Simulation summary

O at the Mo/TiN coincidence phase boundary, (110) plane of Mo against the Ti-terminated (111) plane of TiN, minimum-energy site, areal solute density 1/0.98 nm⁻², commensurate 14:13 surface cells, θ = 0.8°, ε(TiN) = 0.2%, -2.7% by r2SCAN meta-GGA (remark: an idealized interface, with no sites tried inside the TiN) → shortest O-Ti distance from the solute 1.99 Å, shortest O-Mo distance from the solute 2.07 Å, Q_Bader(O solute) -1.36 e, Voronoi cell volume of the O solute 9.6 Å^3
O at the coincidence interface of Ru(0001) with Ti(0001), most stable site, one solute atom per 1.01 nm², matched at 16:13 surface cells, rotated by 13.9°, Ti strained by 2.2% and 2.2% by r2SCAN meta-GGA (remark: an idealized interface, with no sites tried inside the Ti; a lower structure may exist) → shortest O-Ti distance from the solute 1.90 Å, Voronoi cell volume of the O solute 11.0 Å^3
interstitial O at the coincidence interface of C54 TiSi2(001) with Ta-terminated WC-type TaN(0001), most stable site, one solute atom per 1.38 nm², matched at 7:19 surface cells, rotated by 4.2°, TaN strained by -1.2% and -1.8%, with a the shortest axis and c the longest by r2SCAN meta-GGA (remark: an idealized interface, with no sites tried inside the TaN; the host has moments that may be an artifact) → shortest O-Ti distance from the solute 1.96 Å, shortest O-Ta distance from the solute 2.04 Å, shortest O-N distance from the solute 2.66 Å, Q_Bader(O solute) -1.30 e, Voronoi cell volume of the O solute 11.9 Å^3
interstitial O at the coincidence interface of Al-terminated θ-CuAl2(001) with Ti(0001), most stable site, one solute atom per 1.08 nm², matched at 3:15 surface cells, rotated by 15°, Ti strained by 0.1% and -3.6% by r2SCAN meta-GGA (remark: an idealized interface, with no sites tried inside the Ti; the partner has distorted; the host has moments that may be an artifact; the interface was relaxed in a higher electronic state) → shortest O-Ti distance from the solute 1.99 Å, Voronoi cell volume of the O solute 10.2 Å^3